First-principles data

| compound | space group | functional | energy of the lowest opposite-spin conduction state above the conduction band minimum [eV] | splitting between the lowest and next conduction bands at the conduction band minimum [eV] | closest approach in energy of the top valence band to the next lower band around the VBM [eV] | hole effective mass in the lightest direction [mₑ] | maximum eigenvalue of the hole effective-mass tensor [mₑ] | abs(E$_v$↑ − E$_v$↓) [eV] | lab value |
|---|---|---|---|---|---|---|---|---|---|
| Ca$_3$MoO$_6$ | R$\bar{3}$, #148 | a calculation of effective masses (r²SCAN on HSE06's structure, without spin-orbit coupling) | 0.00 | 0.19 | 0.01 | 4.91 | 6.91 | 0.00 | - |
| LiTl(CN)$_4$ | P$\bar{4}$3m, #215 | a calculation of effective masses (r²SCAN on HSE06's structure, without spin-orbit coupling) | 0.00 | 2.15 | 0.00 | 11.14 | 11.14 | 0.00 | - |
| Zr$_3$SiO$_8$ | I$\bar{4}$2m, #121 | a calculation of effective masses (r²SCAN on HSE06's structure, without spin-orbit coupling) | 0.00 | 0.14 | 0.00 | 2.38 | 2.97 | 0.00 | - |
| Ga$_2$AlAsTe$_3$ | Cm, #8 | a calculation of effective masses (r²SCAN on HSE06's structure, without spin-orbit coupling) | 0.00 | 0.69 | 0.69 | 0.23 | 10.45 | 0.00 | - |
| GaAl4Sb5 | Imm2 | a calculation of effective masses (r²SCAN on HSE06's structure, without spin-orbit coupling) | 0.00 | 0.47 | 0.00 | 0.34 | 0.40 | 0.00 | - |
| Lu2MgS4 | Fd-3m | a calculation of effective masses (r²SCAN on HSE06's structure, without spin-orbit coupling) | 0.00 | 0.43 | 0.00 | 1.12 | 1.12 | 0.00 | - |
| alpha′-Ga$_2$S$_3$ | Cc, #9 | a calculation of effective masses (r²SCAN on HSE06's structure, without spin-orbit coupling) | 0.00 | 0.54 | 0.51 | 0.65 | 7.67 | 0.00 | - |
| Mg$_3$MoO$_6$ | R3, #146 | a calculation of effective masses (r²SCAN on HSE06's structure, without spin-orbit coupling) | 0.00 | 0.30 | 0.00 | 2.64 | 11.89 | 0.00 | - |
| B3 MgSe | - | a calculation of effective masses (r²SCAN on HSE06's structure, without spin-orbit coupling) | 0.00 | 4.47 | 0.00 | 1.32 | 1.32 | 0.00 | - |
| PbB$_2$Se$_4$ | I422, #97 | a calculation of effective masses (r²SCAN on HSE06's structure, without spin-orbit coupling) | 0.00 | 0.55 | 0.29 | 0.45 | 0.76 | 0.00 | - |
| schiavinatoite (NbBO$_4$) | - | a calculation of effective masses (r²SCAN on HSE06's structure, without spin-orbit coupling) | 0.00 | 1.11 | 0.38 | 1.63 | 3.68 | 0.00 | - |
| MgGa$_2$SnN$_4$ | I$\bar{4}$2m, #121 | a calculation of effective masses (r²SCAN on HSE06's structure, without spin-orbit coupling) | 0.00 | 1.97 | 0.00 | 1.14 | 1.17 | 0.00 | - |
| Y$_4$Zr$_3$O$_{12}$ | P$\bar{1}$, #2 | a calculation of effective masses (r²SCAN on HSE06's structure, without spin-orbit coupling) | 0.00 | 0.56 | 0.00 | 2.00 | 6.89 | 0.00 | - |
| InAl2N3 | Cmc21 | a calculation of effective masses (r²SCAN on HSE06's structure, without spin-orbit coupling) | 0.00 | 2.41 | 0.00 | 0.83 | 2.92 | 0.00 | - |
| GaAl$_2$N$_3$ | Cmc2$_1$, #36 | a calculation of effective masses (r²SCAN on HSE06's structure, without spin-orbit coupling) | 0.00 | 1.69 | 0.02 | 0.51 | 2.99 | 0.00 | - |
| Al$_{17}$O$_{21}$N$_3$ | P1, #1 | a calculation of effective masses (r²SCAN on HSE06's structure, without spin-orbit coupling) | 0.00 | 1.63 | 0.02 | 5.95 | 38.15 | 0.00 | - |
| InCl$_2$ | Pnna, #52 | a calculation of effective masses (r²SCAN on HSE06's structure, without spin-orbit coupling) | 0.00 | 0.21 | 0.00 | 2.25 | 39.28 | 0.00 | - |
| ordered Mg$_{0.25}$Zn$_{0.75}$Te | I$\bar{4}$2m, #121 | a calculation of effective masses (r²SCAN on HSE06's structure, without spin-orbit coupling) | 0.00 | 0.90 | 0.00 | 0.62 | 0.62 | 0.00 | - |
| MgHg2CdTe4 | I-42m | a calculation of effective masses (r²SCAN on HSE06's structure, without spin-orbit coupling) | 0.00 | 2.11 | 0.00 | 0.61 | 0.63 | 0.00 | - |
| Sr$_7$Mo$_4$O$_{19}$ | C2/m, #12 | a calculation of effective masses (r²SCAN on HSE06's structure, without spin-orbit coupling) | 0.00 | 0.06 | 0.00 | 7.42 | 15.92 | 0.00 | - |
| scheelite-type ZrGeO$_4$ | - | a calculation of effective masses (r²SCAN on HSE06's structure, without spin-orbit coupling) | 0.00 | 0.52 | 0.00 | 2.35 | 24.54 | 0.00 | - |
| AlSe | R3m | a calculation of effective masses (r²SCAN on HSE06+D3's structure, without spin-orbit coupling) | 0.00 | 1.58 | 1.40 | 0.19 | 2.66 | 0.00 | - |
| zinc-blende AlSb | - | a calculation of effective masses (r²SCAN on HSE06's structure, without spin-orbit coupling) | 0.00 | 0.41 | 0.00 | 0.39 | 0.39 | 0.00 | hole mass = 0.4 m_e (mean value) |
| Ca$_7$W$_4$O$_{19}$ | C2/m, #12 | a calculation of effective masses (r²SCAN on HSE06's structure, without spin-orbit coupling) | 0.00 | 0.13 | 0.01 | 5.41 | 8.97 | 0.00 | - |
| cristobalite-like GeSe$_2$ | I$\bar{4}$2d, #122 | a calculation of effective masses (r²SCAN on HSE06+D3's structure, without spin-orbit coupling) | 0.00 | 0.00 | 0.22 | 0.47 | 0.83 | 0.00 | - |